DFT results

At the DD-PBE0 on HSE06 geometries level, the Cu-Ga pair (Cu_{i}–Ga_{Al}) in corundum (Al2O3) (charge +2, spin 1/2, about C1 symmetry, nucleus: Cu with 6 O at 1.90 to 2.04 Å and 2 Al at 2.24 to 2.25 Å, part of the defect and with the most spin) (remark: not checked against measurements) shows a nuclear quadrupole coupling constant e²qQ/h of ⁶³Cu of -128 MHz.

At the HSE06 level, Mg on Hf's site next to interstitial Cu in monoclinic HfO2 in P21/c (charge 0, spin 1/2, about C1 symmetry, nucleus: Cu with 4 O at 1.90 to 1.95 Å, 1 Mg at 2.46 Å and 1 Hf at 2.65 Å, part of the defect and with the most spin) (remark: not checked against measurements) shows a nuclear quadrupole coupling constant e²qQ/h of ⁶³Cu of 40.0 MHz and a quadrupole asymmetry parameter of 0.09.